With PBE+D3, we obtain for InS [C2/m, No. 12] (remark: doubtful: it relaxed to a cell whose proportions differ from the given one's by over 8%) a polycrystalline shear modulus in the Voigt-Reuss-Hill approximation of 19.39 GPa, a VRH Young's modulus of 48.48 GPa and a VRH Poisson's ratio of 0.250. With PBE, we obtain for SrCaRu2O6 [I-42m, No. 121] a ΔEf of -1.80 eV/atom. Calculations on In2CO [P-6m2, No. 187] with SevenNet-l3i5 (machine-learned potential) yield a bulk modulus B of 112 GPa. Calculations on GaAl5P6 [Pm, No. 6] with LDA yield a calculated smallest valence-to-conduction band gap at the same k-point of 1.436 eV. Calculations on Rb2SBr3I3 [R3m, No. 160] (sheared by +1.5% between the [0001] and [1-100] axes) with GLLB-SC yield a hole effective mass mh* harmonically averaged over directions of 0.926 m_e. With PBEsol, we obtain for AgCuCo [P3m1, No. 156] (remark: not the ground state) a net magnetization of 0.53 μB per atom. Calculations on LaAl3C3 [P63/mmc, No. 194] ((0001)-plane biaxial strain: +1.2%) with PBEsol yield an out-of-plane strain ε⊥ for the (0001) orientation of -0.525 %. With PET-OMat-S (machine-learned potential), we obtain for Fe3HgC [Pm-3m] a polycrystalline shear modulus in the Voigt-Reuss-Hill approximation of 65.33 GPa, a VRH Young's modulus of 173.8 GPa, an elastic constant C11 of 283.1 GPa, an elastic constant C12 of 114.9 GPa and an elastic constant C44 of 55.12 GPa.